Compound, Case, Theory, Remark, Energy of mixing from In4Te2SeS and Ga4Te2SeS as such sheets [meV/atom]
ordered In0.5Ga0.5Te0.5Se0.25S0.25, freestanding sheet, PBE+D3(BJ), doubtful: it includes the strain energy of another functional's geometry, 7.483